Simulation summary

We ran r²SCAN+rVV10 on Ga₃Bi₂ (R3̄c, rhombohedral) and found that its average Bader volume of Ga is 21.9 Å3 and its average Bader volume of Bi is 33.3 Å3.
We ran r2SCAN on CaB2TeO6 (R-3) and found that its modulus of rigidity (G) is 50.2 GPa, its Young's modulus of elasticity is 132 GPa, its Poisson ratio is 0.31, its D_calc is 4.02 g/cm^3, its modulus of hydrostatic compression is 112 GPa and its universal elastic anisotropy index is 1.2.